Simulation summary

[r²SCAN+rVV10] Nb3As4 (space group #12): ρ = 7.76 g/cm³, decomposition energy (negative if stable) = 19 meV per atom, E_coh = 5.37 eV per atom, electronic density of states at the Fermi level N(E_F) = 0.20 per eV per atom